Computed values

* B2BaO6V (R-3), Hg incorporated on the B sublattice (Hg_B), 1/8 substitution: TASK cell spin magnetic moment 3 μB, highest spin magnetic moment among all atomic sites 1.140 μB
* CdMgSe3Zn (Imm2), neutral Cd vacancy defect (Vac_Cd), supercell size: 30 atoms: DFT (LDA) (remark: doubtful: the moment doesn't fit the electron count, so bands are partly filled on this k-mesh) cell spin magnetic moment 1.242 μB, highest spin magnetic moment among all atomic sites 0.091 μB
* CrN6TiZr4 (P3m1), B incorporated on the N sublattice (B_N) (site 3 of 6), 1/24 substitution: DFT-HSE06 cell spin magnetic moment 9.777 μB, highest spin magnetic moment among all atomic sites 2.344 μB
* CaO6V2 (C2/m), Te incorporated on the vanadium sublattice (Te_V), 25% Te doping: AM05 cell spin magnetic moment 0.999 μB, highest spin magnetic moment among all atomic sites 0.106 μB
* ilmenite-type O3SnZn (R-3), vanadium incorporated on the Zn sublattice, 25% V doping: TASK cell spin magnetic moment 2.952 μB, highest spin magnetic moment among all atomic sites 2.674 μB
* F6Na2Zr (P-31m), neutral Na vacancy defect (Vac_Na), supercell size: 27 atoms: r²SCAN+D3(BJ)-ATM cell spin magnetic moment 1 μB, highest spin magnetic moment among all atomic sites 0.168 μB
* ordered In0.25Ga0.75S (R3m), neutral In vacancy defect (Vac_In), supercell size: 32 atoms: r²SCAN+D3(BJ) (remark: doubtful: the moment doesn't fit the electron count, so bands are partly filled on this k-mesh) cell spin magnetic moment 0.778 μB, highest spin magnetic moment among all atomic sites 0.218 μB
* Ca2O4Sn (Imma), Ga incorporated on the Sn sublattice (Ga_Sn), 1/4 substitution: TASK (remark: doubtful: the moment doesn't fit the electron count, so bands are partly filled on this k-mesh) cell spin magnetic moment 0.889 μB, highest spin magnetic moment among all atomic sites 0.142 μB